r²SCAN predicts that Sn<sub>3</sub>GeSi<sub>8</sub> in Cm (remark: doubtful: so small a gap may close between the k-points) has a calculated band gap of 0.09 eV.
GGA-PBEsol predicts that the LiNiSSe(11-20) surface in P3m1 (5.2 Å slab) has a density of states within about 0.2 eV of the Fermi level of 0.703 states/eV per atom.
GGA-PBEsol predicts that the ScIn<sub>2</sub>GaN<sub>4</sub>(11-20) surface in R-3m (8.0 Å slab) has a mean distance to the nearest neighbour of 2.129 Å, a distance between the film's outermost nuclei of 6.468 Å and a shortest distance between two atoms of 1.992 Å.
HSEsol gives ZrSiC<sub>2</sub> in P3m1 a calculated widest gap near the Fermi level of 1.823 eV and a calculated gap between filled and empty levels of 1.823 eV.